## Ag2HfO3 (space group R3c), temperature: 900, bands: hse06, carriers: electrons, doping: 19
strained cells' stresses (r²SCAN) results
P-wave modulus M as provided to AMSET: 145 GPa

## Sb2TeSe2 (space group Pnma)
r²SCAN+D4 results
net spin moment: 0.00 Bohr magnetons per atom

## MgAlSiP3 (space group #8)
DFT (r2SCAN) results
theoretical direct band gap: 0.85 eV

## ZnBe3Te4 (zinc beryllium telluride) (space group #121)
DFT (r2SCAN) results
density: 5.21 g/cm³
atomisation energy per atom: 3.22 eV/atom